DFT results

crystal	system	theory	remark	result
amorphous SiO2 slab terminated with OH at an areal density of 4.1 nm⁻²	etch step (*O)2SiF2 + HF(g) + iPrOH(g) → (*O)SiF3 + *OH + CH3(CH(CH3)(OH))(g) (HF breaking the Si-O back bond, with iPrOH as the proton's relay; once the site has reacted with 1 HF), at the Si that starts bonded to F at 1.57, F at 1.58, O at 1.60 and O at 1.61 Å, whose 1.61 Å bond breaks, 1.45 nm² cell	HSE06-D3(BJ)//r²SCAN+rVV10 with a CCSD(T) cluster correction	r2SCAN+rVV10 missed its lab check on barriers; one patch of a glass that a learned potential made; one site of one small amorphous model; the surface is metastable, as it has a lower form	activation barrier (from the adsorbed state) 0.55 eV; transition-state energy (relative to the separated reactants) -0.84 eV; reverse barrier (from the adsorbed products) 0.38 eV; overall barrier (largest rise from any state to a later one, desorption included) 0.84 eV
non-crystalline In–Ga–Zn oxide with [In]:[Ga]:[Zn] = 3:1:2	In atom (neighbours O at 2.09, 2.12, 2.15, 2.20 and 2.32 Å; nearest metal Zn at 2.86 Å; 3.5 Å from the defect) at interstitial H (charge +1; as a hydroxyl; nearest metals Zn at 2.3 Å, Zn at 2.5 Å, Zn at 2.5 Å, In at 2.6 Å and In at 2.7 Å)	LAK on r²SCAN geometries	such values missed their lab check, which had only other elements; a learned potential made the glass	quadrupole coupling C_Q of ¹¹⁵In -167 MHz; field-gradient asymmetry η 0.20
bare, unpassivated (0001) surface of the α polymorph of Al2O3	O atom (bonded to C; one of 3 alike) of intact adsorbed W(CO)6, coverage 0.73 per nm²	r²SCAN ΔSCF on r²SCAN+rVV10 geometries	its lab check passed, but had no case like this; less sure, as electrons probably drifted into a level that the hole pulls down	core-level O 1s binding energy (from the vacuum level of the adsorbate-free surface, calibrated to one measured line) 540.67 eV; core-level O 1s binding-energy shift (relative to the substrate's own line) 5.33 eV; final-state (screening) part of the O 1s shift (relative to the substrate's own line) -0.21 eV
the reaction SiHF2* → SiF2* + H* on Si/Ti-terminated C54-TiSi2(131) (axes a < b < c)	-	RPBE//rev-vdW-DF2	not checked against measurements	reaction energy (each species adsorbed separately) 0.17 eV